Compound, Space group, Case, Functional, Elastic strain energy [meV atom⁻¹], "σ (uniaxial, tension positive) [GPa]"
Ga5Al3As4Sb4, Cm, -1% uniaxial strain along [100], SevenNet-l3i5 (machine-learned potential), 0.585, -0.698